First-principles data

Q: What does r²SCAN give for N at the Σ11 (113)[1-10] symmetric tilt grain boundary in fcc Au (one solute atom per 0.71 nm²) (remark: not checked against measurements)?
A: The free-surface segregation energy from an interstitial site in bulk Au (negative if bound) (solute at its most stable site on either fracture surface) is -1.13 eV.